| formula | symmetry | system | method | remark | result | measured |
|---|---|---|---|---|---|---|
| perovskite-type Mn$_4$C | #221 | - | TPSS | doubtful | average DOS within approximately ±0.2 eV of the Fermi level 0.725 states/eV per atom; maximum atom-resolved spin moment 3.507 μ_B | - |
| MnCoTe$_2$ | #51 | - | WC | - | average DOS within approximately ±0.2 eV of the Fermi level 0.862 states/eV per atom; near-E$_F$ spin polarization -0.79 %; maximum atom-resolved spin moment 2.579 μ_B | - |
| fcc aluminum | - | - | SCAN | - | average DOS within approximately ±0.2 eV of the Fermi level 0.371 states/eV per atom; Fermi velocity averaged over the Fermi surface 15.12 10⁵ m/s; Voigt–Reuss–Hill shear modulus 21.67 GPa; isotropic Young's modulus in the Voigt–Reuss–Hill (VRH) scheme 59.60 GPa; second-order elastic constant C$_{11}$ 108.6 GPa; second-order elastic constant C$_{12}$ 65.08 GPa | shear modulus = 26 GPa (typical value), Young's modulus = 69 GPa (293 K), C11 = 108 GPa (fcc, single crystal, 298 K), C12 = 62 GPa (fcc, single crystal, 298 K) |
| MoCo$_3$GeSi$_3$ | #146 | external pressure of 4 GPa | DFT (PBE) | - | average DOS within approximately ±0.2 eV of the Fermi level 0.759 states/eV per atom | - |
| Cu$_2$CdGeO$_4$ | #107 | - | DFT (r2SCAN) | - | average DOS within approximately ±0.2 eV of the Fermi level 0.368 states/eV per atom | - |
| PtAl$_4$ | #68 | - | DFT (PBE) | doubtful: the k-mesh, or the interpolation on it, may be too coarse | average DOS within approximately ±0.2 eV of the Fermi level 0.382 states/eV per atom | - |
| TiTa | #166 | - | rev-vdW-DF2 | - | average DOS within approximately ±0.2 eV of the Fermi level 1.510 states/eV per atom; Fermi velocity averaged over the Fermi surface 4.149 10⁵ m/s; energy relative to the P$\bar{6}$m2 phase -8.35 meV atom⁻¹ | - |
| Co$_2$GePd$_2$Si$_5$ | #99 | lattice fixed to that of Co$_2$AgPd$_2$Si$_5$ | WC | - | average DOS within approximately ±0.2 eV of the Fermi level 0.604 states/eV per atom | - |
| Ca$_2$Si$_2$Se$_3$Te$_3$ | #8 | - | vdW-DF-cx | - | average DOS within approximately ±0.2 eV of the Fermi level 0.301 states/eV per atom | - |
| PbSiGe$_2$ | #160 | +0.8% [0001] uniaxial strain | DFT (PBE) | - | average DOS within approximately ±0.2 eV of the Fermi level 0.157 states/eV per atom; Fermi velocity averaged over the Fermi surface 6.187 10⁵ m/s; E$_{strain}$ 0.480 meV atom⁻¹; σ (uniaxial, tension positive) 0.682 GPa | - |
| InAlAsSb | #160 | - | revPBE | doubtful | average DOS within approximately ±0.2 eV of the Fermi level 0.026 states/eV per atom | - |
| bcc niobium | - | under biaxial strain of +1% in the (001) plane | DFT (r2SCAN) | - | average DOS within approximately ±0.2 eV of the Fermi level 1.470 states/eV per atom; Fermi velocity averaged over the Fermi surface 5.736 10⁵ m/s; E$_{strain}$ 2.551 meV atom⁻¹; average in-plane normal stress (+ tensile, − compressive) 2.291 GPa | - |